Simulation summary

## F6 Lu1 Rb3 (010) [C2/m, no. 12], 6.6 Å film
r²SCAN results
electron affinity: 0.92 eV

## lead hexafluorozirconate (110) [Cmme, no. 67], 12.5 Å film
vdW-DF-C09 results
electron affinity: 3.28 eV

## Ca5Se4Te [I4/m], (001) surface, 6.0 Å film
HSE06 results
electron affinity: 2.16 eV

## CaYO4 [Cm], (010) surface, 7.5 Å film
r²SCAN results
electron affinity: 5.21 eV